{"formula": "a-SiO2 with OH:Si = 1:6 (Si36O75H6 cell)", "case": "reaction Si-OH + HBr → Si-Br + H2O of one molecule with one Si-OH bond, at a 1.61 Å scissile bond chosen as representative, where the attacked silicon has 4 O ligands and the leaving oxygen binds 1 H and 1 Si at 121° to the bond", "xc": "r²SCAN+rVV10", "remark": "the glass is a bond-switching model; the highest of 2 saddles; includes a lasting rearrangement of the glass; a higher saddle may lie on the way", "transition-state ΔZPE with respect to the free molecule and the bare glass [eV]": 0.12}
{"formula": "phosphosilicate glass (P/Si molar ratio 0.125, simulated as Si32P4O74)", "case": "reaction P=O + H2 → P(H)-OH of one molecule with one P=O bond, at an individual P=O group chosen for a low-lying transition state, bond distance 1.45 Å, target P bearing 4 O, the group's O linked to 1 P", "xc": "r²SCAN+rVV10", "remark": "the glass is a bond-switching model; other bonds change too; the highest of 2 saddles; a higher saddle may lie on the way", "transition-state ΔZPE with respect to the free molecule and the bare glass [eV]": 0.18}
{"formula": "non-crystalline ZnSnO3", "case": "reaction Zn-O + H2O → Zn-OH + H-O of one molecule with one Zn-O bond, single typical site, bond length 2.06 Å, first shell of target Zn: 5 O, of leaving O: 2 Sn and 2 Zn, angles to the bond at O: 104°, 109°, 110°", "xc": "r²SCAN+rVV10", "remark": "a learned potential made the glass; other bonds change too; the highest of 2 saddles; the H passes by way of another atom; the energy may include a settling of the glass; a higher saddle may lie on the way", "transition-state ΔZPE with respect to the free molecule and the bare glass [eV]": 0.08}
{"formula": "borophosphosilicate glass (BPSG) with 3 B and 2 P atoms per 14 Si atoms (Si28B6P4O75 cell)", "case": "reaction B-O + HBr → B-Br + H-O of one molecule with one B-O bond, attack on B in one BO3 unit, breaking a representative 1.38 Å bond to the O that bridges 1 B and 1 P at 142°", "xc": "r²SCAN+rVV10", "remark": "the glass is a bond-switching model; a higher saddle may lie on the way", "transition-state ΔZPE with respect to the free molecule and the bare glass [eV]": 0.05}
{"formula": "non-crystalline SnO2", "case": "reaction Sn-O + H2O → Sn-OH + H-O of one molecule with one Sn-O bond, attack on Sn bonded to 7 O, cleaving one typical 2.22 Å bond to O that links 3 Sn, at 113° and 139° to that bond", "xc": "r²SCAN+rVV10", "remark": "a learned potential made the glass; the attacked bond doesn't fully break", "transition-state ΔZPE with respect to the free molecule and the bare glass [eV]": 0.12}
{"formula": "amorphous As2Se3", "case": "reaction As-As + HF → As-F + H-As of one molecule with one As-As bond, at one 2.46 Å bond picked as typical, with the attacked As bonded to 2 Se and 1 As, and the leaving As to 2 Se and 1 As at angles of 88° and 105° to the bond", "xc": "r²SCAN+rVV10", "remark": "a learned potential made the glass; the highest of 2 saddles", "transition-state ΔZPE with respect to the free molecule and the bare glass [eV]": -0.06}
{"formula": "non-crystalline GeSe2", "case": "reaction Ge-Se + NH3 → Ge-NH2 + H-Se of one molecule with one Ge-Se bond, one typical bond, r = 2.38 Å, θ(Ge–Se–Ge) = 80°, nearest neighbors of attacked Ge: 4 Se, of leaving Se: 2 Ge", "xc": "r²SCAN+rVV10", "remark": "a learned potential made the glass; a higher saddle may lie on the way", "transition-state ΔZPE with respect to the free molecule and the bare glass [eV]": -0.04}
{"formula": "clean cobalt (0001) surface", "case": "reaction WCl5 → WCl4* + Cl* (dissociative adsorption), 0.84 nm² simulation cell", "xc": "r²SCAN+rVV10", "difference in zero-point energy between the transition state and the separated reactants [eV]": 0.01}